Relaxed structures from a DFT study of Zn on Ga's site at the As core of the perfect 60° dislocation in GaAs (F-43m)

They can include metastable forms and reference structures, such as a clean host or a free molecule. Learned potentials proposed many of the starting structures, and made any amorphous part.

The defect in the dipole's cell (As288Ga287Zn, charge -1), relaxed in r2SCAN:
576
Lattice="18.9511 -19.7375 -0.8986 22.6495 19.7375 0.508 0 0 16.0337" pbc="T T T"
As 24.822 -0.433 -0.229
As 23.017 -3.709 0.012
Ga 18.335 -2.886 0.002
Ga 25.32 -2.87 0.014
Ga 23.18 -6.173 0.141
As 16.105 -3.76 0.084
As 20.65 -16.863 0.21
Ga 23.033 -16.03 0.205
As 23.194 -13.561 0.236
As 25.609 -10.275 0.23
Ga 20.929 -9.454 0.223
As 20.876 -6.993 0.163
As 27.958 -6.919 0.206
Ga 16.267 -6.196 0.227
As 30.336 -3.432 0.189
Ga 16.127 -16.034 0.269
As 16.278 -13.581 0.327
Ga 25.558 -12.768 0.251
Ga 18.584 -12.741 0.266
As 18.626 -10.287 0.267
Ga 27.954 -9.44 0.269
Ga 30.299 -5.99 0.272
Ga 14.073 -9.48 0.391
As 14.014 -7.064 0.395
Ga 11.666 -3.039 0.402
As 11.138 -0.659 0.383
As 11.787 -10.285 0.513
Ga 32.875 -2.735 0.495
Ga 9.481 -6.363 0.619
As 7.165 -7.047 0.728
As 9.475 -3.982 0.742
As 40.427 -0.438 0.665
As 33.501 -0.315 0.739
Ga 35.914 0.448 0.695
As 36.463 2.87 0.839
Ga 5.166 -2.861 0.88
Ga 1.201 0.439 1.048
Ga 32.139 3.974 1.01
Ga 34.447 7.049 0.963
As 5.71 -0.445 1.074
Ga 8.144 0.32 1.06
As 8.826 2.739 1.136
As 29.903 3.113 1.145
As 32.133 6.361 1.063
As 11.316 5.999 1.246
Ga 27.562 7.078 1.242
Ga 29.816 10.286 1.166
Ga 11.358 3.442 1.257
Ga 13.65 6.92 1.323
As 13.656 9.445 1.274
As 27.523 9.497 1.26
Ga 16 10.271 1.348
Ga 25.33 13.587 1.343
Ga 25.443 3.744 1.413
As 18.402 6.15 1.406
As 25.313 6.189 1.354
Ga 20.707 6.98 1.403
As 20.667 9.442 1.377
Ga 22.971 10.28 1.353
As 23.025 12.736 1.383
As 16.062 12.761 1.355
Ga 18.422 13.557 1.398
As 25.497 16.038 1.425
As 14.441 -0.555 1.533
As 16.248 2.828 1.456
As 23.209 2.86 1.503
Ga 18.548 3.681 1.488
As 18.619 16.022 1.46
Ga 20.995 16.863 1.468
As 21.363 -0.443 1.748
Ga 16.667 0.375 1.663
Ga 23.617 0.421 1.732
As 28.274 -0.355 1.773
As 19.525 -3.72 2.026
Ga 21.797 -2.883 1.988
As 26.605 -3.655 2.063
Ga 14.931 -2.939 2.067
Ga 28.948 -2.768 2.121
Ga 30.269 0.907 2.066
Ga 19.543 -16.025 2.223
Ga 22.044 -12.736 2.241
As 22.096 -10.27 2.229
Ga 24.425 -9.454 2.224
As 17.425 -7.018 2.229
As 24.391 -6.977 2.161
Ga 19.7 -6.174 2.161
Ga 26.716 -6.136 2.186
As 17.204 -16.884 2.26
As 19.714 -13.566 2.263
Ga 15.186 -12.73 2.348
As 29.119 -10.318 2.292
Ga 17.487 -9.461 2.278
As 31.475 -6.885 2.307
As 15.204 -10.299 2.378
Ga 12.876 -6.265 2.415
As 12.747 -3.855 2.407
Ga 10.643 -9.515 2.541
Ga 33.852 -6.12 2.454
As 34.013 -3.635 2.506
As 10.615 -7.119 2.6
Ga 36.45 -2.861 2.571
As 36.969 -0.43 2.688
Ga 39.354 0.421 2.678
Ga 6.077 -6.207 2.756
Ga 8.467 -3.102 2.787
Ga 32.57 0.734 2.787
As 6.159 -3.777 2.858
Ga 35.465 3.792 2.864
As 35.542 6.213 2.946
As 2.271 -0.418 3.047
As 33.173 3.088 2.982
As 9.05 -0.731 3.093
Ga 4.654 0.431 3.075
As 5.21 2.86 3.107
Ga 7.66 3.615 3.136
Ga 30.998 7.121 3.09
As 30.967 9.52 3.148
Ga 28.76 3.908 3.167
As 7.763 6.11 3.161
As 28.719 6.314 3.229
Ga 10.142 6.887 3.231
As 12.666 2.697 3.301
As 24.112 9.456 3.349
Ga 12.487 10.319 3.257
Ga 26.395 10.307 3.28
As 26.426 12.742 3.331
Ga 13.148 0.221 3.42
As 26.597 2.916 3.423
Ga 14.984 3.629 3.418
As 14.876 6.119 3.352
As 21.881 6.159 3.412
Ga 17.203 6.964 3.396
Ga 24.159 7.008 3.362
As 17.177 9.443 3.361
Ga 19.506 10.263 3.381
As 19.569 12.729 3.4
Ga 21.899 13.563 3.397
Ga 24.43 16.887 3.444
As 19.763 2.856 3.518
Ga 22.035 3.703 3.491
As 22.093 16.021 3.463
As 17.897 -0.45 3.717
Ga 20.155 0.407 3.711
Ga 27.042 0.5 3.725
As 24.823 -0.432 3.78
As 23.02 -3.709 4.021
Ga 18.336 -2.885 4.006
Ga 25.323 -2.869 4.023
As 16.102 -3.758 4.091
As 20.65 -16.862 4.219
Ga 23.032 -16.029 4.216
As 23.193 -13.56 4.245
As 25.609 -10.274 4.238
Ga 20.931 -9.455 4.232
As 20.878 -6.994 4.172
As 27.958 -6.918 4.214
Ga 16.27 -6.197 4.232
Ga 23.183 -6.173 4.15
As 30.336 -3.432 4.198
Ga 16.128 -16.036 4.279
As 16.28 -13.584 4.338
Ga 25.558 -12.767 4.259
Ga 18.585 -12.743 4.276
As 18.628 -10.289 4.277
Ga 27.954 -9.439 4.277
Ga 30.299 -5.989 4.28
Ga 14.074 -9.48 4.397
As 14.015 -7.061 4.401
Ga 11.648 -3.024 4.428
As 11.139 -0.647 4.393
As 11.787 -10.286 4.523
Ga 32.875 -2.736 4.504
Ga 9.48 -6.366 4.635
As 7.164 -7.047 4.738
As 40.426 -0.437 4.674
As 33.501 -0.315 4.747
Ga 35.914 0.448 4.704
As 9.469 -3.984 4.759
As 36.463 2.87 4.849
Ga 5.174 -2.86 4.889
Ga 32.139 3.974 5.019
Ga 34.447 7.048 4.972
As 5.71 -0.443 5.082
Ga 8.142 0.321 5.079
Ga 1.2 0.44 5.057
As 8.826 2.739 5.146
As 32.133 6.362 5.071
As 29.903 3.114 5.154
Ga 29.817 10.285 5.176
Ga 11.36 3.442 5.271
As 11.316 6 5.256
Ga 13.65 6.92 5.332
Ga 27.563 7.079 5.251
As 13.656 9.445 5.282
As 27.524 9.497 5.269
Ga 25.444 3.745 5.421
As 18.403 6.151 5.414
As 25.314 6.189 5.362
Ga 20.708 6.982 5.411
As 20.668 9.444 5.385
Ga 16 10.271 5.356
Ga 22.973 10.281 5.361
As 23.027 12.737 5.391
As 16.061 12.761 5.363
Ga 18.422 13.557 5.407
Ga 25.333 13.588 5.352
As 25.503 16.039 5.431
As 16.25 2.831 5.467
As 23.21 2.861 5.511
Ga 18.55 3.683 5.497
As 18.618 16.022 5.468
Ga 20.993 16.864 5.477
As 14.444 -0.549 5.551
Ga 16.672 0.379 5.674
Ga 23.617 0.421 5.74
As 21.363 -0.442 5.757
As 28.274 -0.355 5.782
As 19.525 -3.719 6.031
Ga 21.797 -2.883 5.993
As 26.605 -3.655 6.072
Ga 14.933 -2.937 6.078
Ga 28.948 -2.768 6.13
Ga 30.269 0.907 6.075
Ga 19.543 -16.025 6.233
As 22.096 -10.27 6.239
Ga 24.426 -9.454 6.233
As 17.425 -7.017 6.237
As 24.391 -6.977 6.171
Ga 19.7 -6.173 6.168
Ga 26.716 -6.136 6.195
As 17.204 -16.884 6.27
As 19.714 -13.566 6.273
Ga 22.045 -12.737 6.251
As 29.119 -10.315 6.3
Ga 17.487 -9.461 6.285
As 31.475 -6.884 6.315
Ga 15.185 -12.728 6.356
As 15.203 -10.296 6.386
Ga 12.877 -6.264 6.424
As 12.75 -3.853 6.407
Ga 33.852 -6.12 6.462
As 34.013 -3.634 6.515
Ga 10.643 -9.513 6.552
As 10.616 -7.118 6.614
Ga 36.45 -2.86 6.579
As 36.97 -0.43 6.697
Ga 39.355 0.421 6.688
Ga 6.078 -6.206 6.769
Ga 8.467 -3.098 6.813
Ga 32.57 0.734 6.796
As 6.16 -3.776 6.869
Ga 35.465 3.794 6.873
As 33.173 3.089 6.991
As 35.542 6.215 6.955
As 9.05 -0.728 7.108
As 2.27 -0.417 7.055
Ga 4.652 0.432 7.086
As 5.211 2.861 7.116
Ga 7.661 3.619 7.146
Ga 30.998 7.122 7.099
Ga 28.76 3.908 7.176
As 7.763 6.113 7.168
As 28.719 6.315 7.238
Ga 10.141 6.892 7.238
As 30.967 9.521 7.158
As 12.667 2.699 7.313
Ga 12.487 10.321 7.265
Ga 26.395 10.308 7.29
As 26.427 12.742 7.339
Ga 13.151 0.222 7.444
As 26.597 2.916 7.431
Ga 14.984 3.632 7.428
As 14.877 6.121 7.36
As 21.882 6.161 7.42
Ga 17.203 6.965 7.405
Ga 24.16 7.009 7.371
As 17.178 9.444 7.369
As 24.113 9.457 7.358
Ga 19.507 10.264 7.389
As 19.57 12.73 7.407
Ga 21.9 13.564 7.405
As 19.764 2.858 7.527
Ga 22.036 3.704 7.5
As 22.095 16.022 7.47
Ga 24.433 16.887 7.451
As 17.898 -0.447 7.728
Ga 20.155 0.409 7.72
Ga 27.041 0.5 7.733
As 24.822 -0.432 7.788
As 23.016 -3.709 8.03
Ga 18.34 -2.882 8.012
Ga 25.32 -2.869 8.032
As 16.111 -3.756 8.095
As 20.651 -16.863 8.229
Ga 23.034 -16.031 8.226
As 25.609 -10.275 8.248
Ga 20.93 -9.453 8.24
As 20.876 -6.993 8.182
As 27.959 -6.918 8.223
Ga 16.267 -6.195 8.239
Ga 23.181 -6.172 8.159
As 30.337 -3.432 8.206
Ga 16.127 -16.034 8.287
As 16.279 -13.581 8.347
As 23.195 -13.562 8.254
Ga 25.559 -12.767 8.268
Ga 18.584 -12.741 8.284
As 18.626 -10.286 8.286
Ga 27.954 -9.439 8.286
Ga 30.299 -5.989 8.289
Ga 14.073 -9.474 8.405
As 14.012 -7.057 8.414
Ga 11.666 -3.035 8.45
As 11.142 -0.657 8.403
As 11.787 -10.282 8.535
Ga 32.875 -2.735 8.512
As 7.166 -7.045 8.749
Ga 9.482 -6.36 8.651
As 40.428 -0.438 8.683
Ga 35.914 0.448 8.713
As 9.476 -3.98 8.777
As 33.501 -0.315 8.756
Ga 5.173 -2.86 8.9
As 36.463 2.87 8.857
Ga 32.14 3.975 9.027
Ga 34.447 7.052 8.981
As 5.71 -0.443 9.089
Ga 8.14 0.329 9.095
Ga 1.203 0.439 9.067
As 32.134 6.363 9.08
As 8.83 2.747 9.153
As 29.903 3.115 9.162
Ga 29.817 10.287 9.186
Ga 11.364 3.457 9.279
As 11.316 6.009 9.262
Ga 13.652 6.925 9.341
Ga 27.563 7.079 9.26
As 13.657 9.449 9.29
As 27.524 9.498 9.278
Ga 25.443 3.745 9.43
As 18.404 6.153 9.423
As 25.314 6.189 9.371
Ga 20.709 6.983 9.42
As 20.668 9.444 9.393
Ga 16.001 10.274 9.365
Ga 22.973 10.282 9.37
As 23.026 12.738 9.399
As 16.062 12.762 9.371
Ga 18.423 13.558 9.415
Ga 25.332 13.588 9.361
As 25.502 16.039 9.439
As 16.251 2.835 9.476
As 23.209 2.861 9.52
Ga 18.55 3.685 9.505
As 18.619 16.022 9.477
Ga 20.996 16.863 9.485
As 14.444 -0.549 9.562
Ga 16.666 0.382 9.684
Ga 23.616 0.421 9.749
As 21.362 -0.441 9.766
As 28.274 -0.355 9.791
As 19.518 -3.717 10.044
Ga 21.791 -2.883 10.004
As 26.605 -3.655 10.08
Ga 14.916 -2.951 10.071
Ga 28.948 -2.768 10.139
Ga 30.269 0.907 10.081
Ga 19.543 -16.024 10.241
As 22.096 -10.27 10.247
Ga 24.425 -9.454 10.242
As 17.419 -7.013 10.247
As 24.39 -6.977 10.179
Ga 19.696 -6.172 10.177
Ga 26.716 -6.136 10.203
As 17.204 -16.884 10.278
As 19.714 -13.566 10.281
Ga 22.045 -12.736 10.259
As 29.119 -10.315 10.309
Ga 17.484 -9.457 10.294
As 31.476 -6.884 10.324
Ga 15.184 -12.724 10.365
As 15.2 -10.291 10.396
Ga 12.873 -6.218 10.427
As 12.743 -3.821 10.444
Ga 33.853 -6.12 10.471
As 34.013 -3.634 10.523
Ga 10.643 -9.499 10.562
As 10.619 -7.105 10.631
Ga 36.451 -2.86 10.588
As 36.97 -0.43 10.705
Ga 39.355 0.421 10.696
Ga 6.076 -6.203 10.779
Ga 8.477 -3.1 10.844
Ga 32.57 0.735 10.804
As 6.165 -3.775 10.875
Ga 35.465 3.794 10.881
As 33.173 3.089 10.999
As 35.542 6.215 10.963
As 9.058 -0.722 11.105
As 2.274 -0.419 11.065
Ga 4.66 0.426 11.099
As 5.213 2.858 11.125
Ga 30.999 7.124 11.108
Ga 7.663 3.618 11.154
Ga 28.76 3.909 11.184
As 7.764 6.113 11.178
As 28.72 6.315 11.246
Ga 10.143 6.891 11.25
As 30.969 9.523 11.167
As 12.675 2.715 11.309
Ga 12.487 10.321 11.274
Ga 26.394 10.308 11.298
As 26.426 12.742 11.347
Ga 13.11 0.225 11.43
As 26.597 2.916 11.44
Ga 14.984 3.644 11.433
As 14.881 6.131 11.368
As 21.881 6.16 11.429
Ga 17.206 6.971 11.413
Ga 24.159 7.008 11.379
As 17.18 9.448 11.378
As 24.112 9.456 11.366
Ga 19.508 10.266 11.398
As 19.571 12.731 11.416
Ga 21.9 13.565 11.413
As 19.762 2.856 11.535
Ga 22.034 3.703 11.509
As 22.096 16.022 11.479
Ga 24.434 16.887 11.46
As 17.894 -0.448 11.737
Ga 20.151 0.407 11.729
Ga 27.041 0.5 11.742
As 24.822 -0.432 11.797
As 23.016 -3.709 12.038
Ga 18.323 -2.885 12.025
Ga 25.319 -2.869 12.04
As 16.09 -3.753 12.11
As 20.651 -16.863 12.236
Ga 23.034 -16.03 12.232
Ga 20.929 -9.453 12.248
As 20.874 -6.992 12.189
As 27.958 -6.918 12.232
Ga 23.179 -6.172 12.167
As 30.336 -3.432 12.215
Ga 16.127 -16.034 12.295
As 23.194 -13.561 12.262
Ga 25.559 -12.767 12.276
Ga 18.583 -12.74 12.292
As 18.625 -10.285 12.293
As 25.609 -10.275 12.256
Ga 27.955 -9.439 12.295
Ga 16.259 -6.189 12.25
Ga 30.299 -5.989 12.297
As 16.278 -13.58 12.354
Ga 14.068 -9.462 12.413
As 14.002 -7.045 12.418
Zn 11.664 -2.95 12.442
As 11.116 -0.599 12.426
As 11.787 -10.282 12.54
Ga 32.876 -2.735 12.521
Ga 9.463 -6.328 12.656
As 40.428 -0.438 12.691
Ga 35.914 0.449 12.721
As 7.16 -7.052 12.756
As 9.517 -3.965 12.787
As 33.502 -0.315 12.764
Ga 5.173 -2.864 12.904
As 36.463 2.871 12.865
Ga 32.139 3.975 13.035
Ga 34.447 7.053 12.989
As 5.72 -0.451 13.101
Ga 8.164 0.327 13.089
Ga 1.203 0.438 13.074
As 32.133 6.363 13.088
As 8.832 2.745 13.163
As 29.903 3.114 13.17
Ga 29.812 10.284 13.193
Ga 11.36 3.441 13.277
As 11.318 6.001 13.272
Ga 13.65 6.925 13.349
Ga 27.56 7.076 13.268
As 13.657 9.448 13.299
As 27.521 9.494 13.286
Ga 25.442 3.743 13.438
As 18.403 6.151 13.431
As 25.312 6.187 13.379
Ga 20.708 6.981 13.428
As 20.667 9.443 13.402
Ga 16.001 10.273 13.373
Ga 22.972 10.28 13.378
As 23.025 12.736 13.408
As 16.062 12.762 13.38
Ga 18.423 13.558 13.423
Ga 25.331 13.587 13.368
As 25.502 16.037 13.448
As 16.247 2.831 13.48
As 23.208 2.859 13.528
Ga 18.546 3.683 13.514
As 18.62 16.022 13.485
Ga 20.996 16.863 13.493
As 14.435 -0.559 13.552
Ga 16.655 0.375 13.69
As 21.361 -0.443 13.774
As 28.274 -0.355 13.799
Ga 23.615 0.42 13.757
As 19.519 -3.718 14.05
Ga 21.791 -2.884 14.011
As 26.605 -3.655 14.088
Ga 14.901 -2.95 14.104
Ga 28.948 -2.768 14.147
Ga 30.269 0.908 14.092
Ga 19.543 -16.024 14.248
Ga 24.425 -9.454 14.25
As 24.39 -6.977 14.187
Ga 19.695 -6.172 14.185
Ga 26.716 -6.136 14.211
As 17.204 -16.884 14.285
As 19.714 -13.566 14.288
Ga 22.044 -12.736 14.266
As 22.095 -10.27 14.254
As 29.119 -10.317 14.318
Ga 17.484 -9.457 14.302
As 17.419 -7.014 14.253
As 31.475 -6.884 14.333
Ga 15.184 -12.724 14.372
As 15.199 -10.292 14.4
As 12.721 -3.847 14.408
Ga 12.875 -6.234 14.453
Ga 33.852 -6.12 14.479
As 34.013 -3.634 14.531
Ga 10.641 -9.506 14.567
As 10.617 -7.114 14.621
Ga 36.451 -2.861 14.596
As 36.97 -0.43 14.713
Ga 39.355 0.421 14.704
Ga 6.072 -6.207 14.781
Ga 8.461 -3.121 14.795
Ga 32.571 0.734 14.812
As 6.151 -3.779 14.89
Ga 35.465 3.794 14.889
As 33.173 3.089 15.007
As 35.542 6.215 14.97
As 9.048 -0.746 15.118
As 2.272 -0.419 15.073
Ga 4.656 0.426 15.097
As 5.212 2.857 15.132
Ga 30.998 7.121 15.116
Ga 7.661 3.618 15.159
Ga 28.76 3.908 15.193
As 7.764 6.112 15.187
As 30.967 9.52 15.174
As 12.664 2.697 15.323
As 28.719 6.314 15.254
Ga 10.143 6.888 15.254
Ga 12.487 10.321 15.282
Ga 26.392 10.306 15.306
Ga 13.133 0.219 15.428
As 26.597 2.915 15.448
Ga 14.981 3.629 15.441
As 14.876 6.12 15.376
As 21.88 6.159 15.437
Ga 17.202 6.964 15.421
Ga 24.158 7.007 15.388
As 17.177 9.443 15.386
As 24.111 9.455 15.375
Ga 19.506 10.263 15.406
As 19.569 12.729 15.425
As 26.423 12.739 15.357
Ga 21.899 13.563 15.422
As 19.762 2.855 15.543
Ga 22.034 3.702 15.517
As 22.095 16.021 15.487
Ga 24.433 16.886 15.467
As 17.895 -0.452 15.741
Ga 20.151 0.406 15.736
Ga 27.041 0.499 15.75
